1. monoclinic Sr$_2$Mg$_7$As$_6$ in P2/m, monoclinic: r²SCAN+rVV10 D$_{calc}$ 3.61 g/cc, energy above the lowest-energy combination of other phases 15 meV per atom, E$_{coh}$ per atom 3.35 eV per atom
2. CdTi(BO3)2 in R-3: hybrid DFT (HSE06) calculated bandgap 4.46 eV